compound	symmetry	case	functional	remark	result	measured
GeSiC	I-4m2	P substituting for Si, 1 in 10	HSE06 hybrid DFT	-	energy of substitution 1.14 eV	-
LaAg4Sn	F-43m, No. 216	Pb_Sn, 12.5% Pb substitution	BEEF-vdW	-	electronic density of states near the Fermi level (within about 0.4 eV) 0.564 states/eV per atom	-
InSeO3F	P-1	(001) surface, 13.1 Å film	r2SCAN meta-GGA	doubtful: it includes the strain energy of another functional's geometry	surface energy per unit area 0.35 J/m2	-
ordered ZrS0.4Se1.6	P-1, No. 2	Bi_S, 1 of 4 replaced	MACE-MPA-0+D3(BJ) (machine-learned potential)	-	energy of substitution 2.31 eV	-
Zr2Ti2SeS7	Cm	-	r²SCAN+D3(BJ)	doubtful	electron band mass 0.66 mₑ	-
Sn4C2AsSe	Amm2	-	HSE06 hybrid DFT	-	electronic density of states near the Fermi level (within about 0.4 eV) 0.230 states/eV per atom	-
tetragonal spinel GeCu2O4	-	In_Cu, 1 of 8 replaced	r2SCAN meta-GGA	-	unit-cell edge length a 5.680 angstrom; unit-cell parameter c 9.423 angstrom; average nearest-neighbor distance at the 4-coordinate dopant site 2.101 angstrom; change in average atomic volume 0.173 %	-
ordered La2Ni2GeAs0.5P0.5	Imm2, No. 44	-	DFT (PBEsol)	-	electronic density of states near the Fermi level (within about 0.4 eV) 0.704 states/eV per atom; ΔH_mix relative to La2Ni2GeAs (P-6m2) and La2Ni2GeP (P-6m2) -1.269 meV per atom	-
(11-20) TaWC2 surface	P-6m2, No. 187	4.4 Å thick film	HSEsol	doubtful: it includes the strain energy of another functional's geometry	surface energy per unit area 3.71 J/m2	-
(11-20) Co4Pd surface	R-3m, No. 166	5.1 Å thick film	HSEsol	doubtful: it includes the strain energy of another functional's geometry	surface energy per unit area 1.94 J/m2	-
Ni2Al5	-	(001) thin film, ~10 Å thick, outermost Al replaced by In	HSE06 hybrid DFT	-	calculated bandgap energy 0.00 eV	-
stannite Cu2ZnSiTe4	-	Hg_Zn, 1 of 4 replaced	DFT (PBEsol)	-	energy of substitution 0.48 eV	-
(1 0 0) SrMgAg surface	P4/nmm, No. 129	11.3 Å thick film	TM	doubtful: it includes the strain energy of another functional's geometry	surface energy per unit area 0.76 J/m2	-
CoIr3Sb4P4	P1, No. 1	-	AK13	doubtful	electron band mass 0.45 mₑ	-
Ca2Pd6Sn	P-3m1	(0001) surface, 6.0 Å film	DFT-LDA	-	electronic density of states near the Fermi level (within about 0.2 eV) 0.284 states/eV per atom	-
BaSrMgSi2O7	P21, No. 4	-	SevenNet-0 (machine-learned potential)	-	volume 15.0 Å³/atom	-
chalcopyrite silver indium sulfide	-	Mo_Ag, 1 of 8 replaced	HSE06 hybrid DFT	doubtful: the moment doesn't fit the electron count, so bands are partly filled on this k-mesh	calculated maximum gap around the Fermi energy 0.550 eV; calculated HOMO-LUMO gap 0.000 eV; net magnetic moment of the simulation cell (spin only) 1.25 μ_B; maximum local spin moment 0.624 μ_B	undoped AgInS2 (chalcopyrite, I-42d): band gap = 1.87 eV (300 K)
La5Sn3Cl	P63/mcm, No. 193	neutral V_Sn, 36-site supercell	HSE06 hybrid DFT	doubtful: the average over energy may be far from the value at the Fermi level itself, and can even change the other way	electronic density of states near the Fermi level (within about 0.4 eV) 0.680 states/eV per atom	-
MgSc5Ni6	Immm, No. 71	-	r2SCAN meta-GGA	-	electronic density of states near the Fermi level (within about 0.4 eV) 0.631 states/eV per atom	-
ordered Zr0.875Ti0.125N	P4/mmm, No. 123	Hf_Zr (site 2 of 3), 1 of 14 replaced	r2SCAN meta-GGA	-	electronic density of states near the Fermi level (within about 0.4 eV) 0.334 states/eV per atom	-
(1 1 0) B2 ScPt surface	Pm-3m, No. 221	9.2 Å thick film	r2SCAN meta-GGA	-	average nearest-neighbor distance ⟨dNN⟩ 2.749 angstrom; height difference between the highest and lowest nuclei in the film 6.997 angstrom; smallest interatomic separation 2.671 angstrom	-
MnFe2PtNi2	P4mm, No. 99	-	DFT (PBEsol)	not the ground state	transverse wave speed cT in a polycrystalline solid 2.884 km/s; ΘD (elastic) 418.4 K	-
Ti6AuAs2	P31m, No. 157	neutral Ti_As, 27-site supercell	DFT (PBEsol)	-	electronic density of states near the Fermi level (within about 0.4 eV) 0.964 states/eV per atom	-
Ti3SnH	Pm-3m, No. 221	neutral V_H, 35-site supercell	optB88-vdW	-	electronic density of states near the Fermi level (within about 0.4 eV) 1.096 states/eV per atom	-